Compound & Symmetry & Case & Method & Remark & A_iso(¹³⁹La) [MHz] & Axial component T of the ¹³⁹La A-tensor (A∥ = a_iso + 2T) [MHz] \\
\hline
HfZrO₄ & Pc & (La_Hf–F_O) defect complex, polar orthorhombic phase, Hf and Zr in alternate (001) planes, charge +1, spin 1/2, on the O site with 1 Hf and 2 Zr at a mean 2.11 Å, about C1 symmetry, nucleus: La with 7 O at 2.29 to 2.98 Å and 1 F at 2.45 Å, part of the defect, 2.32 Å from the atom with the most spin & HSE06 & a lower, rearranged state exists; the isotropic part lacks core polarization & 111 & 47.8 \\
A-type La₂O₃ & - & Ge_La, charge -2, spin 1/2, about C1 symmetry, nucleus: La with 7 O at 2.34 to 2.88 Å and 1 Ge at 3.25 Å, 3.25 Å from the atom with the most spin & r2SCAN on HSE06 geometries & this charge is never the stable one; the isotropic part lacks core polarization & -10.5 & 1.02 \\
baddeleyite (ZrO₂) & - & (N_O–La_Zr) defect complex, charge +1, spin 1/2, on the O site with 3 Zr at a mean 2.09 Å, about C1 symmetry, nucleus: La with 6 O at 2.24 to 2.44 Å and 1 N at 2.94 Å, part of the defect, 2.94 Å from the atom with the most spin & HSE06 & the isotropic part lacks core polarization & -1.81 & 1.11 \\
m-HfO₂ & - & (Liᵢ–La_Hf) defect complex, charge +2, spin 1, about C1 symmetry, nucleus: La with 7 O at 2.29 to 2.44 Å, part of the defect, 2.38 Å from the atom with the most spin & HSE06 & the isotropic part lacks core polarization & 89.2 & -16.5 \\